First-principles data

ordered ZnSe0.2Te0.8 (I-4m2) by Stillinger-Weber (force field) → atomic volume 27 A^3/atom
Ba2Ag4Sn3P (P-4m2) by r²SCAN → atomic volume 26 A^3/atom
V3B2 (P4/mbm), (001) in-plane biaxial strain of +1.6% by GGA-PBEsol (remark: doubtful: two programs disagree under PBEsol) → reflectance R at λ = 589 nm 48.87 %, imaginary refractive index (589 nm) 2.664, imaginary refractive index (193 nm) 2.197
CsRbSn2O3 (R-3m) by r²SCAN → E_onset (α = 10 μm⁻¹) 2.913 eV, reflectance R at λ = 589 nm 15.22 %, n at 589 nm 2.252, imaginary refractive index (589 nm) 0.222, n at 193 nm 1.512, imaginary refractive index (193 nm) 0.605
CdZr3Se (Cmcm) by GGA-PBEsol (remark: without LO-TO splitting) → ω_max(Γ) 326 cm^-1
InBSb2 (P3m1) by PET-OMat-S (machine-learned potential) → atomic volume 25 A^3/atom
BeTe (F-43m), +1.2% uniaxial strain along [110] by GAM → orientationally averaged effective hole mass (harmonic average) 0.291 m0, energy relative to the unstrained structure 0.926 meV/atom, uniaxial stress (+ tensile, − compressive) 1.098 GPa
Sb2InSn (P4/mmm), -3% biaxial strain in the (001) plane, other dimensions held by r2SCAN-L (remark: doubtful) → energy relative to the unstrained structure 27.48 meV/atom